Simulation summary

At the r2SCAN level, Ni₃O₇Zn (R3̄, #148) shows an average volume per atom of 10.1 Å3/atom. According to PET-OMAD-S (machine-learned potential), Ir₅Mo₄V (P4/mmm, #123) has an average volume per atom of 14.3 Å3/atom.